Simulation summary

The Ga–H complex (Ga_Al–H_i) in alpha-aluminium oxide (q = -1, point group C3) was studied in RPBE at r2SCAN's lattice, where its H-Ga bond distance at the defect site equals 1.587 Å. Within r2SCAN+rVV10, Y-Ta co-doped m-Hf0.5Zr0.5O2 (P21/c), 3.12 cat% Y and 3.12 cat% Ta (no applied stress, one SQS realization with cell contents Hf15Zr15YTaO64) is found to have an effective coordination number of Y of 6.8, an average length of bonds to Y of 2.250 Å, an effective coordination number of Hf of 6.7, an average length of bonds to Hf of 2.129 Å, an effective coordination number of Zr of 6.7 and an average length of bonds to Zr of 2.140 Å. Within a collision-limit estimate on ωB97M-V//PBE0-D3(BJ), the gas-phase reaction Zn(iPrCp)2 → Zn(iPrCp) + iPrCp (remark: not checked against measurements) is found to have an upper bound on log10(k∞/s⁻¹) at 200 °C of -6.2, an upper bound on log10(k∞/s⁻¹) at 300 °C of -1.3 and an upper bound on log10(k∞/s⁻¹) at 400 °C of 2.1. the gas-phase dissociative electron attachment e⁻ + BH2(iPr) → BH2⁻ + iPr was studied in B2GP-PLYP-D3(BJ)//ωB97X-D3(BJ) (remark: not checked against measurements; a ground state's spin is unsure), where its 0 K thermochemical limit for the reaction equals 3.92 eV. interstitial H in amorphous In-Ga-Zn oxide (In:Ga:Zn = 2:3:1) (174-atom sample no. 8) was studied in r2SCAN + transition-state theory (remark: a learned potential made the glass; not checked against measurements), where its D(H⁺)/D(D⁺) at 100 °C equals 2.7, its D(H⁺)/D(D⁺) at 200 °C equals 2.1, its D(H⁺)/D(D⁺) at 300 °C equals 1.8 and its D(H⁺)/D(D⁺) at 400 °C equals 1.7. a polar o-phase (Pca21) ZrO2 (011) film with 8 layers of metal ions and vacuum on both sides (polarization along c, per 38 Å² cell: 4 H2O on each side, 1 H⁺ removed from the positive side and added to the negative side) was studied in r2SCAN+rVV10 (remark: not checked against measurements), where its mean cation–O bond length for 3-coordinate O on the positively polarized surface equals 2.11 Å, its average Bader charge on O atoms bonded to 3 cations at the positively polarized surface equals -1.31 e, its average cation–OH bond length for 1-fold coordinated OH on the positive polar surface equals 2.10 Å, its Bader charge averaged over OH species bonded to 1 cation at the surface with positive bound charge equals -0.68 e, its mean metal–OH distance for OH bonded to 2 metal atoms at the positive polar face equals 2.15 Å and its average Bader charge of OH coordinated to 2 cations on the positively polarized surface equals -0.70 e. the gas-phase dissociative ionization e⁻ + 4-ClC6H4NH2 → C6H6N (SMILES Nc1cc[c]cc1) + Cl⁺ + 2 e⁻ (parent molecule: 4-chloroaniline) was studied in PBE0-D3(BJ)//ωB97X-D3(BJ), where its 0 K thermochemical limit for the reaction equals 17.16 eV. A Mo atom (in MoO2; bonded to 2 O, and to 2 Ir of the surface) of the adsorbed product of the step MoO2Cl* → MoO2* + Cl* (earlier: MoO2Cl2 dissociates at its bond to Cl) on adsorbate-free Ir (111) facet (surface coverage 0.98 nm⁻²) was studied in r2SCAN ΔSCF on r2SCAN+rVV10 geometries (remark: not checked against measurements; the product may have lower forms; less sure for a transition metal in a compound), where its Mo 3d5/2 core-level shift relative to Mo bonded to 2 O and 2 Cl in gas-phase MoO2Cl2 after adding the work function of the adsorbate-free surface equals -5.05 eV, its Mo 3d5/2 initial-state CLS (vs. Mo bonded to 2 O and 2 Cl in gas-phase MoO2Cl2, adsorbate-free surface work function added) equals -1.43 eV and its final-state (screening) part of the Mo 3d5/2 shift (relative to Mo bonded to 2 O and 2 Cl in gaseous MoO2Cl2, after adding the adsorbate-free surface's work function) equals -3.62 eV. gaseous AuMe2⁺ (singlet, cation of: dimethylgold) was studied in ωB97X-D3(BJ), where its Hirshfeld charge on Au equals 0.67 e and its net Hirshfeld charge of each methyl (CH3) ligand equals 0.17 e. Within r2SCAN ΔSCF on r2SCAN+rVV10 geometries, a surface Cu atom (bonded to 9 Cu, and to C and Al of the adsorbate; 0.2 Å above the adsorbate-free surface's top heavy atom) beside intact adsorbed AlMe3 on adsorbate-free Cu (111) facet (surface coverage 1.14 nm⁻²) (remark: its lab check passed, but had no case like this) is found to have a Cu 2p3/2 BE (vs. EF, one-point calibration to experiment) of 932.78 eV, an EB(Cu 2p3/2) − EB(substrate Cu 2p3/2) of -0.02 eV, a Cu 2p3/2 XPS shift due to initial-state effects, measured from the substrate's own peak of 0.12 eV and a final-state (screening) contribution to the Cu 2p3/2 binding energy shift from the substrate line of -0.14 eV. Within HSE06, Mg on Si's site next to O on N's site in β-Si3N4 (space group P63/m) (charge +1, spin 1, on the N site with 3 Si at a mean 1.74 Å, about C1 symmetry, nucleus: O with 2 Si at 1.68 to 1.71 Å and 1 Mg at 1.94 Å, part of the defect, 3.24 Å from the atom with the most spin) is found to have a ¹⁷O principal hyperfine coupling constant (smallest in magnitude) of 0.31 MHz, a principal component of A(¹⁷O) with the second-largest magnitude of 0.78 MHz, a principal component of A(¹⁷O) with the largest absolute value of 0.99 MHz and an A_iso^core(¹⁷O) of 0.12 MHz. N(CH3)2 adsorbed on Si-terminated C54-TiSi2(111) was studied in rev-vdW-DF2, where its shortest N–Si bond length between adsorbate and surface equals 1.81 Å, its shortest N–Ti bond length between adsorbate and surface equals 2.38 Å, its d(C–H) in the adsorbate equals 1.10 Å and its d(C–N) in the adsorbate equals 1.48 Å. Within PBE0-D3(BJ)/SMD//B3LYP-D4 with no outer waters, the reaction [Ta(HPO4)(OH)3(H2O)2] + H3PO4 ⇌ [Ta(H2PO4)2(OH)3(H2O)] + H2O in aqueous solution (ligand, in any protonation state: phosphate) (remark: not checked against measurements, and ωB97M-V/SMD's mean absolute error on binding constants is 8.1 log units) is found to have a logarithmic equilibrium constant log K at 25 °C of 9.1. Within PBEsol ΔSCF on r2SCAN+rVV10 geometries, a C atom (in a molecule with no bond to the surface; bonded to 2 H, N and C; one of 4 alike) of intact adsorbed Hf(NEtMe)4 on α-cristobalite SiO2(101) slab with single (Q3) silanols at a coverage of 4.9 nm⁻² (surface coverage 0.61 nm⁻²) (remark: not checked against measurements; at best metastable, as a reacted form is lower) is found to have a C 1s core-level shift with respect to C bound to 2 H, N and C in gaseous TEMAH of 0.05 eV. Within r2SCAN, a Ga atom (neighbours O at 1.83, 1.84 and 1.88 Å; H at 1.58 Å; nearest metal Ga at 2.97 Å; 1.58 Å from the defect) at an O vacancy holding one H (charge 0; as H on metal; the missing O was bonded to 2 In and 1 Ga; nearest metals Ga at 1.8 Å, In at 2.3 Å, In at 2.6 Å, In at 3.7 Å and In at 3.7 Å) in amorphous ternary oxide containing indium and gallium in a mole ratio of 1 to 1 (remark: not checked against measurements; a learned potential made the glass; it may ionize in a larger cell; this method's Ga and In couplings were 30 to 70% too small in two measured radicals; the isotropic part lacks core polarization; this form is never the stable one in HSE06) is found to have a ⁶⁹Ga Fermi-contact hyperfine constant of 178 MHz, a smallest-magnitude principal value of the ⁶⁹Ga hyperfine tensor of 171 MHz, a ⁶⁹Ga hyperfine tensor eigenvalue of second-largest magnitude of 171 MHz and a principal value of A(⁶⁹Ga) with the largest magnitude of 194 MHz. The Si–F complex (Si_Hf–F_i) in monoclinic hafnium dioxide (charge-state-specific ground-state geometry) was studied in HSE06 (remark: not checked against measurements), where its lowest principal value of the force dipole tensor at defect charge q = -1, Fermi level at the top of the valence band (positive when it dilates the crystal) equals 14.4 eV, its intermediate principal value of the elastic dipole tensor (positive = expansive) for charge state -1, Fermi level at the VBM equals 20.6 eV and its largest principal value of the elastic dipole tensor in charge state -1 with the Fermi level at the VBM (positive for lattice expansion) equals 21.1 eV. Within r2SCAN, an O atom (bonded to 1 Ga and 2 Zn; 2.78 Å from the defect) at an O vacancy holding two H (charge 0; as two H on metals; the missing O was bonded to 2 Ga and 1 Zn; nearest metals Ga at 1.7 Å, Zn at 1.9 Å, Ga at 2.9 Å, Zn at 3.4 Å and Zn at 3.6 Å) in amorphous ternary oxide containing gallium and zinc in a mole ratio of 1 to 5 (remark: not checked against measurements; a learned potential made the glass; includes a lasting rearrangement of the glass; with the core hole its sign may differ) is found to have an initial-state contribution to the O 1s binding energy shift from the average over O atoms in the defect-free film of -0.58 eV and an O 1s BE shift (initial state only, same atom, defective minus pristine) of -0.38 eV. The etch step *CoF + *F → CoF2(g) (the Co is an adatom, and takes F from the terrace) on Co(0001) with 4.8×10¹⁴ F/cm² on its terrace (0.84 nm² supercell) was studied in rev-vdW-DF2//r2SCAN+rVV10 (remark: not checked against measurements; the initial surface has a lower form; the open-shell product is less sure), where its energy of reaction with the products at infinite separation equals 2.51 eV. Within r2SCAN ΔSCF, the nearest metal to an H on metal at an O vacancy holding one H (charge -1; with two electrons trapped on metals) in a-InGaZnO (In:Ga:Zn = 1:2:1) (remark: not checked against measurements; a learned potential made the glass; some sites may ionize in a larger cell; some sites aren't minima in HSE06; some sites include a lasting rearrangement of the glass; most sites are probably less stable than at charge +1) is found to have a 1σ width of the Ga 2p core-level shift (CLS) distribution for the 8 sites where that species is Ga of 0.17 eV. an isolated pair of neutral Ca and Ta atoms (lowest electronic state found, relative to the separate atoms) was studied in scalar-relativistic r2SCAN (remark: not checked against measurements), where its pair potential V(r) at r = 0.3 Å equals 8334.2 eV, its pair potential V(r) at r = 0.35 Å equals 5558.3 eV, its pair potential V(r) at r = 0.4 Å equals 3814.8 eV, its pair potential V(r) at r = 0.45 Å equals 2664.8 eV, its pair potential V(r) at r = 0.5 Å equals 1905.4 eV and its pair potential V(r) at r = 0.6 Å equals 1046.3 eV. magnesium iridium beryllium boride (Mg2Ir5BeB2) (space group No. 127) (crystal structure from r2SCAN) was studied in LAK + Boltzmann transport with a constant mean free path (remark: the same calculation in r2SCAN missed its lab check; may not be converged; so anisotropic that a polycrystal's value can lie far from the mean), where its apparent carrier conc. n_Hall at 295 K (from magnitude of avg. RH) equals 3.47 ×10²² cm⁻³ and its Hall mobility per nm of mean free path at 295 K equals 1.48 cm² V⁻¹ s⁻¹. the F_O defect in a-In-Ga-Zn-O with a cation ratio of In:Ga:Zn = 2:1:2 (O site, original bond lengths 2.01 Å (Zn) and 2.08, 2.19, 2.24 Å (In)) was studied in HISS (remark: a learned potential made the glass; not checked against measurements; one site in one model; the ion has left its site, so it's more like an interstitial near a neutral vacancy), where its (+1/−1) CTL below the CBM equals -0.18 eV. W on S's site in free-standing monolayer WS2 (2H) under 2% biaxial tension was studied in r2SCAN+rVV10 (remark: not checked against measurements), where its formation energy in the neutral charge state (chemical potentials from bcc W and α-S) equals 7.00 eV, its energy of formation when neutral, tungsten-rich environment equals 5.75 eV and its energy of formation when neutral, sulfur-rich environment equals 9.51 eV. Within PBE0-D3(BJ)//ωB97X-D3(BJ), dissociative ionization of gaseous Ti(SH)3 by electron impact to give Ti(SH)2 + SH⁺ + 2 e⁻ (remark: not checked against measurements) is found to have a 0 K thermochemical limit for the reaction of 13.72 eV.